Calculations on a C dangling bond with three Si back bonds near the interface of SiO$_{2}$ on 4H-SiC{0001} polar faces (0.8 Å into the 4H-SiC from interface 2, the C face, (000-1), of 4H-SiC against SiO2, total charge 0, reaction: C-H + HCl → C-Cl + H2) with r2SCAN meta-GGA (remark: one path at one site in one model; an end point may not be fully relaxed; not checked against measurements) yield an energy of the transition state relative to the neutral passivated site alone and HCl in the gas of 6.33 eV and a reaction energy from separated reactants to separated products of 2.01 eV.